## Ag3Cl6Y (R-3)
r2SCAN+rVV10 results
mh (∥ ab): 3.0 m_e
hole effective mass along the c axis: 6.4 m_e

## BiMg2Pd8 (C2/m)
r²SCAN results
abs. cross section per particle volume (small sphere in water, 400–700 nm): 19 μm²/μm³
abs. cross section per particle volume (small sphere in water, 700–1350 nm): 4.8 μm²/μm³